We ran PBEsol on tetragonal AgPN2 (space group I-42d, tetragonal) and found that its single-crystal elastic constant C13 is 165.6 GPa, its single-crystal elastic constant C33 is 275.1 GPa, its single-crystal elastic constant C44 is 106.4 GPa, its ν_VRH is 0.315, its longitudinal sound speed in the polycrystalline material is 6.996 km/s and its vt (polycrystal) is 3.633 km/s. When rhombohedral In2Al5Sb7 (space group R3m, rhombohedral) is calculated with PBEsol, the single-crystal elastic constant C13 is 27.74 GPa, the single-crystal elastic constant C33 is 96.22 GPa, the single-crystal elastic constant C44 is 23.21 GPa, the ν_VRH is 0.277, the empirically estimated Vickers hardness is 3.974 GPa and the longitudinal sound speed in the polycrystalline material is 4.258 km/s. When rhombohedral KLi2As (space group R-3m, rhombohedral) is calculated with PBEsol, the single-crystal elastic constant C13 is 0.93 GPa, the single-crystal elastic constant C33 is 30.92 GPa, the single-crystal elastic constant C44 is 6.62 GPa, the ν_VRH is 0.199, the longitudinal sound speed in the polycrystalline material is 4.298 km/s and the vt (polycrystal) is 2.635 km/s. When trigonal InAuNiSn (space group P3m1, trigonal) is calculated with PBEsol, the single-crystal elastic constant C13 is 82.68 GPa, the single-crystal elastic constant C33 is 195.0 GPa, the single-crystal elastic constant C44 is 52.34 GPa, the direction-averaged Drude plasma frequency is 6.947 eV, the bare in-plane plasma frequency ωp,ab is 7.724 eV and the ωp ∥ c is 5.046 eV. We ran PBEsol on tetragonal PoGa2Se4 (space group I4/m, tetragonal) and found that its single-crystal elastic constant C13 is 10.64 GPa, its single-crystal elastic constant C33 is 80.25 GPa, its single-crystal elastic constant C44 is 17.07 GPa, its ν_VRH is 0.150, its longitudinal sound speed in the polycrystalline material is 2.823 km/s and its vt (polycrystal) is 1.812 km/s. When tetragonal MgZn4SSe4 (space group I-4m2, tetragonal) is calculated with PBEsol, the single-crystal elastic constant C13 is 52.31 GPa, the single-crystal elastic constant C33 is 86.51 GPa, the single-crystal elastic constant C44 is 32.46 GPa, the ν_VRH is 0.324, the longitudinal sound speed in the polycrystalline material is 4.544 km/s and the vt (polycrystal) is 2.320 km/s. We ran PBEsol on tetragonal La3Sn (space group I4/mmm, tetragonal) and found that its single-crystal elastic constant C13 is 26.48 GPa, its single-crystal elastic constant C33 is 73.11 GPa, its single-crystal elastic constant C44 is 27.65 GPa, its direction-averaged Drude plasma frequency is 4.482 eV, its bare in-plane plasma frequency ωp,ab is 4.621 eV and its ωp ∥ c is 4.191 eV. When ZnGa2SnN4 (space group I-42m) is calculated with PBEsol, the single-crystal elastic constant C13 is 135.9 GPa, the single-crystal elastic constant C33 is 241.3 GPa, the single-crystal elastic constant C44 is 121.4 GPa, the ν_VRH is 0.286, the longitudinal sound speed in the polycrystalline material is 6.606 km/s and the vt (polycrystal) is 3.615 km/s. We ran PBEsol on tetragonal CsRbCa2As2 (space group P4mm, tetragonal) and found that its single-crystal elastic constant C13 is 15.21 GPa, its single-crystal elastic constant C33 is 35.57 GPa, its single-crystal elastic constant C44 is 6.21 GPa, its ν_VRH is 0.288, its longitudinal sound speed in the polycrystalline material is 3.238 km/s and its vt (polycrystal) is 1.767 km/s. We ran PBEsol on rhombohedral Lu2AsBi (space group R-3m, rhombohedral) and found that its single-crystal elastic constant C13 is 55.88 GPa, its single-crystal elastic constant C33 is 114.7 GPa, its single-crystal elastic constant C44 is 63.29 GPa, its ν_VRH is 0.253, its longitudinal sound speed in the polycrystalline material is 3.539 km/s and its vt (polycrystal) is 2.036 km/s. We ran LDA on trigonal PNSe (space group P32, trigonal) and found that its single-crystal elastic constant C13 is 28.72 GPa, its single-crystal elastic constant C33 is 111.8 GPa, its single-crystal elastic constant C44 is 36.89 GPa, its ν_VRH is 0.229, its longitudinal sound speed in the polycrystalline material is 4.869 km/s and its vt (polycrystal) is 2.888 km/s. When tetragonal ZnAl3 (space group I4/mmm, tetragonal) is calculated with r²SCAN, the single-crystal elastic constant C13 is 65.91 GPa, the single-crystal elastic constant C33 is 132.6 GPa, the single-crystal elastic constant C44 is 34.67 GPa, the direction-averaged Drude plasma frequency is 11.93 eV, the bare in-plane plasma frequency ωp,ab is 11.99 eV and the ωp ∥ c is 11.78 eV. When rhombohedral Y2Se3 (diyttrium triselenide) (space group R-3c, rhombohedral) is calculated with SOGGA, the single-crystal elastic constant C13 is 51.35 GPa, the single-crystal elastic constant C33 is 84.88 GPa, the single-crystal elastic constant C44 is 24.62 GPa, the ν_VRH is 0.367, the longitudinal sound speed in the polycrystalline material is 4.261 km/s and the vt (polycrystal) is 1.950 km/s. We ran vdW-DF2 on MgNi2Ga (space group P4/mmm) and found that its single-crystal elastic constant C13 is 82.24 GPa, its single-crystal elastic constant C33 is 114.9 GPa, its single-crystal elastic constant C44 is 57.92 GPa, its direction-averaged Drude plasma frequency is 6.092 eV, its bare in-plane plasma frequency ωp,ab is 6.475 eV and its ωp ∥ c is 5.241 eV. We ran PBEsol on tetragonal CaMgSe2 (space group P4/mmm, tetragonal) and found that its single-crystal elastic constant C13 is 25.05 GPa, its single-crystal elastic constant C33 is 121.0 GPa, its single-crystal elastic constant C44 is 30.47 GPa, its ν_VRH is 0.233, its longitudinal sound speed in the polycrystalline material is 5.157 km/s and its vt (polycrystal) is 3.045 km/s. We ran r²SCAN on tetragonal Sc2RuCo (space group P4/mmm, tetragonal) and found that its single-crystal elastic constant C13 is 82.51 GPa, its single-crystal elastic constant C33 is 252.3 GPa, its single-crystal elastic constant C44 is 56.25 GPa, its ν_VRH is 0.291, its longitudinal sound speed in the polycrystalline material is 5.888 km/s and its vt (polycrystal) is 3.195 km/s. We ran PBEsol on D022 MoNi3 (space group I4/mmm, tetragonal) and found that its single-crystal elastic constant C13 is 204.8 GPa, its single-crystal elastic constant C33 is 363.4 GPa, its single-crystal elastic constant C44 is 152.4 GPa, its direction-averaged Drude plasma frequency is 4.500 eV, its bare in-plane plasma frequency ωp,ab is 5.214 eV and its ωp ∥ c is 2.522 eV. We ran HSE06 on trigonal PbSWO6 (space group P3, trigonal) and found that its single-crystal elastic constant C13 is 24.39 GPa, its single-crystal elastic constant C33 is 39.66 GPa, its single-crystal elastic constant C44 is 19.50 GPa, its ν_VRH is 0.276, its longitudinal sound speed in the polycrystalline material is 3.244 km/s and its vt (polycrystal) is 1.804 km/s. When tetragonal BiScO2S (space group P4mm, tetragonal) is calculated with LDA, the single-crystal elastic constant C13 is 79.22 GPa, the single-crystal elastic constant C33 is 123.2 GPa, the single-crystal elastic constant C44 is 8.53 GPa and the ν_VRH is 0.385. We ran PBEsol on Sc4InN5 (space group I4/m) and found that its single-crystal elastic constant C13 is 120.4 GPa, its single-crystal elastic constant C33 is 377.6 GPa, its single-crystal elastic constant C44 is 153.9 GPa, its ν_VRH is 0.219, its longitudinal sound speed in the polycrystalline material is 8.640 km/s and its vt (polycrystal) is 5.182 km/s. We ran PBEsol on tetragonal ordered Ba0.5Sr0.5Cu (space group P4/mmm, tetragonal) and found that its single-crystal elastic constant C13 is 21.14 GPa, its single-crystal elastic constant C33 is 50.72 GPa, its single-crystal elastic constant C44 is 16.10 GPa, its direction-averaged Drude plasma frequency is 4.499 eV, its bare in-plane plasma frequency ωp,ab is 4.530 eV and its ωp ∥ c is 4.436 eV. We ran r²SCAN on tetragonal VCr2 (space group I4/mmm, tetragonal) and found that its single-crystal elastic constant C13 is 146.7 GPa, its single-crystal elastic constant C33 is 459.2 GPa, its single-crystal elastic constant C44 is 78.35 GPa, its ν_VRH is 0.318, its longitudinal sound speed in the polycrystalline material is 7.386 km/s and its vt (polycrystal) is 3.817 km/s. We ran rev-vdW-DF2 on PSCl (space group P3m1) and found that its single-crystal elastic constant C13 is 11.17 GPa, its single-crystal elastic constant C33 is 35.48 GPa, its single-crystal elastic constant C44 is 10.65 GPa and its ν_VRH is 0.322. We ran PBEsol on LiMgSb (space group P63mc) and found that its single-crystal elastic constant C13 is 16.85 GPa, its single-crystal elastic constant C33 is 43.84 GPa, its single-crystal elastic constant C44 is 15.04 GPa, its ν_VRH is 0.288, its longitudinal sound speed in the polycrystalline material is 3.970 km/s and its vt (polycrystal) is 2.166 km/s. We ran HISS+SOC on NaLiSn2F6 (space group R3) (remark: doubtful) and found that its single-crystal elastic constant C13 is 8.19 GPa, its single-crystal elastic constant C33 is 24.81 GPa, its single-crystal elastic constant C44 is 5.45 GPa, its ν_VRH is 0.361, its longitudinal sound speed in the polycrystalline material is 2.631 km/s and its vt (polycrystal) is 1.227 km/s. When SrMgAsH (space group P3m1) is calculated with PBEsol (remark: doubtful: it relaxed to a cell whose proportions differ from the given one's by over 8%), the single-crystal elastic constant C13 is 28.72 GPa, the single-crystal elastic constant C33 is 21.22 GPa, the single-crystal elastic constant C44 is 41.10 GPa, the ν_VRH is 0.228, the longitudinal sound speed in the polycrystalline material is 4.058 km/s and the vt (polycrystal) is 2.409 km/s. When trigonal CsLiCdS2 (space group P3m1, trigonal) is calculated with PBEsol, the single-crystal elastic constant C13 is 21.02 GPa, the single-crystal elastic constant C33 is 69.82 GPa, the single-crystal elastic constant C44 is 21.57 GPa, the ν_VRH is 0.268, the longitudinal sound speed in the polycrystalline material is 3.847 km/s and the vt (polycrystal) is 2.167 km/s. We ran PBEsol on rhombohedral BaIrCl6 (space group R-3m, rhombohedral) and found that its single-crystal elastic constant C13 is 25.39 GPa, its single-crystal elastic constant C33 is 76.92 GPa, its single-crystal elastic constant C44 is 20.17 GPa, its largest on-site spin moment is 0.397 μB, its ν_VRH is 0.315 and its longitudinal sound speed in the polycrystalline material is 3.018 km/s. We ran PBEsol on tetragonal B2NP (space group P-4m2, tetragonal) and found that its single-crystal elastic constant C13 is 126.2 GPa, its single-crystal elastic constant C33 is 477.6 GPa, its single-crystal elastic constant C44 is 238.7 GPa, its ν_VRH is 0.157, its empirically estimated Vickers hardness is 31.95 GPa and its longitudinal sound speed in the polycrystalline material is 12.66 km/s. When tetragonal FeNiSi2 (space group P4/mmm, tetragonal) is calculated with HSE06, the single-crystal elastic constant C13 is 161.1 GPa, the single-crystal elastic constant C33 is 264.4 GPa, the single-crystal elastic constant C44 is 15.66 GPa, the largest on-site spin moment is 1.702 μB, the ν_VRH is 0.411 and the longitudinal sound speed in the polycrystalline material is 6.143 km/s. When trigonal Rb2SnH6 (space group P-3m1, trigonal) is calculated with HSE06, the single-crystal elastic constant C13 is 6.35 GPa, the single-crystal elastic constant C33 is 21.50 GPa, the single-crystal elastic constant C44 is 8.06 GPa, the ν_VRH is 0.230, the longitudinal sound speed in the polycrystalline material is 2.922 km/s and the vt (polycrystal) is 1.730 km/s. When trigonal Sr3SeTe2 (space group P-3m1, trigonal) is calculated with PBEsol, the single-crystal elastic constant C13 is 27.44 GPa, the single-crystal elastic constant C33 is 60.89 GPa, the single-crystal elastic constant C44 is 32.45 GPa, the ν_VRH is 0.243, the longitudinal sound speed in the polycrystalline material is 3.796 km/s and the vt (polycrystal) is 2.212 km/s.